Computed values

We ran PW6B95-D3(BJ)//ωB97X-D3(BJ) on the gas-phase formation of Ru(NH2)2F3 and HF from Ru(NH2)F4 and NH3 by protonolysis (remark: the same calculation in ωB97M-V missed its lab check on transition metals' reaction enthalpies) and found that its molar reaction enthalpy ΔrH at T = 298 K is -63.3 kJ/mol. We ran HSE06 hybrid DFT on the Ti_{Si}-Al_{Si} associate in beta-silicon nitride (charge 0, spin 1/2, about C1 symmetry, nucleus: Ti with 4 N at 1.83 to 1.89 Å, part of the defect, 4.48 Å from the atom with the most spin) (remark: transition-metal guests' couplings missed their lab check) and found that its principal value of A(⁴⁷Ti) with the smallest magnitude is -0.01 MHz, its principal titanium-47 hyperfine parameter of intermediate magnitude is 0.07 MHz, its largest-magnitude principal value of the ⁴⁷Ti hyperfine tensor is 0.12 MHz and its core-polarization contribution to the ⁴⁷Ti isotropic hyperfine coupling is -0.07 MHz.